When A-type Y2O3 (under uniaxial strain of +1.5% in the [1-100] direction) is calculated with BEEF-vdW, the elastic strain energy is 0.496 meV atom⁻¹ and the σ_uniaxial (tensile > 0) is 0.759 GPa.

When SnCd2Cs2Te4 (C2/m, #12) (under uniaxial strain of -2% in the [100] direction) is calculated with r²SCAN, the elastic strain energy is 1.739 meV atom⁻¹ and the σ_uniaxial (tensile > 0) is -0.722 GPa.

When TaLaO4 (Cmc21, #36) (under uniaxial strain of -1% in the [010] direction) is calculated with rev-vdW-DF2, the elastic strain energy is 0.461 meV atom⁻¹ and the σ_uniaxial (tensile > 0) is -1.166 GPa.

We ran AM05 on wurtzite SiC ([0001] axis strained by -4.5%, remaining dimensions unchanged) and found that its elastic strain energy is 37.77 meV atom⁻¹ and its σ_uniaxial (tensile > 0) is -26.37 GPa.

When Al2Mg2S2Se3 (P-3m1, #164) (under uniaxial strain of -4.5% in the [1-100] direction) is calculated with PBEsol+D4+SOC, the elastic strain energy is 11.52 meV atom⁻¹ and the σ_uniaxial (tensile > 0) is -3.711 GPa.

We ran PET-OMat-S (machine-learned potential) on CrAs2 (C2/m, #12) (under uniaxial strain of +1.5% in the [001] direction) and found that its elastic strain energy is 2.273 meV atom⁻¹ and its σ_uniaxial (tensile > 0) is 3.084 GPa.

We ran PBEsol on ScK2CsP2O8 (P-3m1, #164) (under uniaxial strain of -1.2% in the [11-20] direction) and found that its elastic strain energy is 0.854 meV atom⁻¹ and its σ_uniaxial (tensile > 0) is -1.554 GPa.

We ran PBEsol+D3 on Ga2InP3 (I-4m2, #119) (+2.4% (001) biaxial strain) and found that its elastic strain energy is 8.549 meV atom⁻¹ and its average in-plane normal stress (+ tensile, − compressive) is 2.579 GPa.

We ran PBEsol on Sr4GeTeI2 (P2/m) (-1.5% uniaxial strain along [100]) and found that its elastic strain energy is 0.977 meV atom⁻¹ and its σ_uniaxial (tensile > 0) is -0.564 GPa.

When half-Heusler ZnLiP (-3% (111) biaxial strain) is calculated with r²SCAN, the elastic strain energy is 16.78 meV atom⁻¹ and the average in-plane normal stress (+ tensile, − compressive) is -5.782 GPa.

When delafossite CuLaO2 (+1.2% (0001) biaxial strain) is calculated with SCAN+rVV10, the elastic strain energy is 2.612 meV atom⁻¹ and the average in-plane normal stress (+ tensile, − compressive) is 2.029 GPa.

When Ga5P4Sb (Imm2, #44) (under biaxial strain of +1% in the (100) plane, other dimensions fixed) is calculated with PBEsol, the elastic strain energy is 2.485 meV atom⁻¹ and the average in-plane normal stress (+ tensile, − compressive) is 1.807 GPa.

When AlN (Fm-3m) (+2.4% biaxial strain in the (001) plane) is calculated with PET-OMat-S (machine-learned potential), the elastic strain energy is 11.71 meV atom⁻¹ and the average in-plane normal stress (+ tensile, − compressive) is 9.025 GPa.

When wurtzite CdS (P63mc) (+1.5% biaxial strain in the (11-20) plane) is calculated with PBEsol, the elastic strain energy is 2.806 meV atom⁻¹ and the average in-plane normal stress (+ tensile, − compressive) is 1.240 GPa.

When Au2Ca2AsP (P3m1, #156) (shear strain of +5.4% between the [0001] and [11-20] directions) is calculated with HSE06, the elastic strain energy is 4.809 meV atom⁻¹ and the σ_shear is 1.360 GPa.

When Ba2SeH2 (I4/mmm, #139) (under biaxial strain of +1% in the (100) plane, other dimensions fixed) is calculated with WC, the elastic strain energy is 1.158 meV atom⁻¹ and the average in-plane normal stress (+ tensile, − compressive) is 0.905 GPa.